We ran PBEsol on rescaled r2SCAN geometries on C trapped at a vacancy of Al in AlTiN2 (I4_1/amd) (C coordinated to 1 N, host N in off-lattice positions) (remark: not checked against measurements; a site further from the vacancy may bind it more; the lone vacancy reconstructs, with one Ti atom moved from its own site to a site of Al) and found that its ZPE-uncorrected E_bind(C_i–vacancy) with attraction taken as positive is 0.13 eV and its energy released when the vacancy captures an interstitial C atom (positive if exothermic, with r²SCAN zero-point correction) is 0.14 eV.
When C trapped at a vacancy of Ti in TiSi2 (Cmcm) (C coordination: 3 Si + 2 Ti) is calculated with r2SCAN (remark: not checked against measurements), the ZPE-uncorrected E_bind(C_i–vacancy) with attraction taken as positive is 0.62 eV and the E_bind(C_i–vacancy) incl. ZPE (attraction positive) is 0.61 eV.